Calculated properties

transition-state theory on optB88-vdW//r2SCAN+rVV10 run on amorphous Al2O3 with 7.2 OH per nm², Mo(CO)6 adsorbed on a full inhibitor layer of isopropanol (bound by iPrOH + OH* → C3H7O* + H2O; 3.6 per nm²), 1.11 nm² cell (remark: not checked against measurements; one patch of a glass that a learned potential made; the slab has a lower form; with estimated vibrations) finished: kB T² d ln k_des/dT for molecular desorption at 250 °C = 0.50 eV, lg(k_des/s⁻¹), molecular desorption, T = 150 °C = 10.5, lg(k_des/s⁻¹), molecular desorption, T = 250 °C = 11.6, lg(k_des/s⁻¹), molecular desorption, T = 350 °C = 12.4
transition-state theory on r2SCAN+rVV10 run on bare TiN(100) surface, bis(ethylbenzene)molybdenum adsorbed on a full inhibitor layer of aniline (bound by aniline → C6H6N* + ½ H2; 4.5 per nm²), surface cell area 1.78 nm² (remark: not checked against measurements; a structure isn't fully relaxed; with estimated vibrations) finished: kB T² d ln k_des/dT for molecular desorption at 250 °C = 0.58 eV, log10 A (s⁻¹), molecular desorption, 250 °C = 18.4, lg(k_des/s⁻¹), molecular desorption, T = 150 °C = 11.5, lg(k_des/s⁻¹), molecular desorption, T = 250 °C = 12.9
transition-state theory on rev-vdW-DF2//r2SCAN+rVV10 run on clean Mo(110) surface, GaCl3 adsorbed on a full inhibitor layer of aniline (bound by aniline → C6H6N* + ½ H2; 2.6 per nm²), surface cell area 1.54 nm² (remark: not checked against measurements; with estimated vibrations) finished: kB T² d ln k_des/dT for molecular desorption at 250 °C = 1.24 eV, lg(k_des/s⁻¹), molecular desorption, T = 150 °C = 2.5, lg(k_des/s⁻¹), molecular desorption, T = 250 °C = 5.3, lg(k_des/s⁻¹), molecular desorption, T = 350 °C = 7.2
transition-state theory on optB88-vdW//r2SCAN+rVV10 run on amorphous SiO2 with 4.1 OH/nm², isopropanol adsorbed, surface cell area 1.45 nm² (remark: not checked against measurements; one patch of a glass that a learned potential made; the slab has a lower form) finished: kB T² d ln k_des/dT for molecular desorption at 250 °C = 1.12 eV, lg(k_des/s⁻¹), molecular desorption, T = 150 °C = 3.9, lg(k_des/s⁻¹), molecular desorption, T = 250 °C = 6.5, lg(k_des/s⁻¹), molecular desorption, T = 350 °C = 8.2, lg(k_des/s⁻¹), molecular desorption, T = 450 °C = 9.4
transition-state theory on optB88-vdW//r2SCAN+rVV10 run on bare W(110), tetrakis(dimethylamido)hafnium adsorbed on a full inhibitor layer of trimethylamine (bound by NMe3 → C3H8N* + ½ H2; 3.4 per nm²), 1.48 nm² cell (remark: not checked against measurements; with estimated vibrations) finished: kB T² d ln k_des/dT for molecular desorption at 250 °C = 0.75 eV, lg(k_des/s⁻¹), molecular desorption, T = 150 °C = 10.2, lg(k_des/s⁻¹), molecular desorption, T = 250 °C = 11.9, lg(k_des/s⁻¹), molecular desorption, T = 350 °C = 13.0
transition-state theory on ωB97M-V//r2SCAN+rVV10 run on amorphous Si3N4, surface groups: 4.3 NH2/nm² + 4.3 NH/nm², tris(dimethylamino)(methyl)silane adsorbed, surface cell area 1.16 nm² (remark: not checked against measurements; one patch of a glass that a learned potential made; the slab has a lower form) finished: kB T² d ln k_des/dT for molecular desorption at 250 °C = 0.77 eV, lg(k_des/s⁻¹), molecular desorption, T = 150 °C = 9.2, lg(k_des/s⁻¹), molecular desorption, T = 250 °C = 11.0, lg(k_des/s⁻¹), molecular desorption, T = 350 °C = 12.2, lg(k_des/s⁻¹), molecular desorption, T = 450 °C = 13.0
transition-state theory on r2SCAN+rVV10 run on amorphous InGaZnO4 with 6.9 OH/nm², bis(ethylcyclopentadienyl)ruthenium adsorbed on a full inhibitor layer of (dimethylamino)trimethylsilane (bound by SiMe3(NMe2) + H* → SiC3H9* + C2H7N; 3.4 per nm²), less one molecule per cell,, surface cell area 1.16 nm² (remark: not checked against measurements; one patch of a glass that a learned potential made; the slab has a lower form; with estimated vibrations) finished: kB T² d ln k_des/dT for molecular desorption at 250 °C = 0.62 eV, log10 A (s⁻¹), molecular desorption, 250 °C = 18.2, lg(k_des/s⁻¹), molecular desorption, T = 150 °C = 10.8, lg(k_des/s⁻¹), molecular desorption, T = 250 °C = 12.3
transition-state theory on r2SCAN+rVV10 run on bare Ru(0001), tricarbonyl(1,3-cyclohexadiene)ruthenium adsorbed on a full inhibitor layer of pyridine (bound by pyridine → pyridine*; 2.5 per nm²), less one molecule per cell,, 1.57 nm² cell (remark: not checked against measurements; with estimated vibrations) finished: kB T² d ln k_des/dT for molecular desorption at 250 °C = 4.04 eV, log10 A (s⁻¹), molecular desorption, 250 °C = 20.9, lg(k_des/s⁻¹), molecular desorption, T = 150 °C = -27.2, lg(k_des/s⁻¹), molecular desorption, T = 250 °C = -18.0, lg(k_des/s⁻¹), molecular desorption, T = 350 °C = -11.8